DFT results

formula; space group; case; method; remark; result
nickel disilicide; -; {100}-microfaceted close-packed step (A step) on the (111) surface, fluorite-type, no reconstruction, one-trilayer-high step from the (335) vicinal surface, 12.1 Å wide terraces with full Si-Ni-Si termination, edge termination ranked third in stability by PBEsol at the midpoint of the chemical potential range, minimum coordination number 4 (on Ni), Si-deficient by 1 atom per period with respect to the crystal and its terraces; LDA on rescaled PBEsol geometries; the same calculation in r2SCAN+rVV10 missed its lab check; "formation energy per step period at the center of the chemical potential range bounded by the pure elements 1112 meV; formation energy per unit length of step edge (chemical potentials centered between the pure-element bounds) 293.2 meV/Å; formation energy per step period at the chemical potential of elemental nickel 767 meV; formation energy per step period at the chemical potential of elemental silicon 1457 meV"
cobalt disilicide; -; {100}-microfaceted close-packed step (A step) on the (111) surface, CaF2 structure, single-trilayer step on unreconstructed (112) vicinal, complete Si/Co/Si terraces of width 8.7 Å, next-to-lowest-energy PBEsol edge termination at the center of the chemical potential window, 5-coordinate Si as its least coordinated site, stoichiometry preserved; LDA on rescaled PBEsol geometries; the same calculation in r2SCAN+rVV10 missed its lab check; "step energy per repeat unit along the edge 1291 meV; formation energy per unit length of step edge 345.3 meV/Å"
cubic ruthenium monoaluminide; Pm-3m; step edge parallel to [1-10] between (110) terraces, single-height unreconstructed steps separated by 11.9 Å terraces on (4 4 -1), edge termination ranked second in stability by PBEsol at the centre of the chemical potential window, lowest coordination number 7 on Ru, 0.5 Al atoms missing per period with respect to bulk and terraces; DFT (PBEsol); the same calculation in r2SCAN+rVV10 missed its lab check; "formation energy per step period at the center of the chemical potential range bounded by the pure elements 1619 meV; formation energy per unit length of step edge (chemical potentials centered between the pure-element bounds) 384.5 meV/Å; formation energy per step period at the chemical potential of elemental ruthenium 1312 meV; formation energy per step period at the chemical potential of elemental aluminum 1926 meV"